DFT results

Al4CaSrO8 (space group P21) by DFT (r2SCAN) -> shear modulus G 49 GPa, tensile modulus 123 GPa
Ir2Ti2Ca (space group I4/mmm) by DFT (r2SCAN) -> shear modulus G 33 GPa, tensile modulus 93 GPa
Co13Fe2 (space group I4/mmm) by DFT (r2SCAN) -> shear modulus G 110 GPa, tensile modulus 280 GPa
Tm2Mn12InSn11 (space group P-6m2) by DFT (r2SCAN) -> shear modulus G 49 GPa, tensile modulus 115 GPa
Cr22WC6 (space group Fm-3m) by DFT (r2SCAN) -> shear modulus G 126 GPa, tensile modulus 269 GPa
YTeBr (space group Pmmn) by r²SCAN+rVV10 -> shear modulus G 11 GPa, tensile modulus 29 GPa
MgNa2SiO4 (space group Pc) by DFT (r2SCAN) -> shear modulus G 38 GPa, tensile modulus 98 GPa
PdPS (palladium phosphide sulfide) (space group Pbcn) by r²SCAN+rVV10 -> shear modulus G 33 GPa, tensile modulus 85 GPa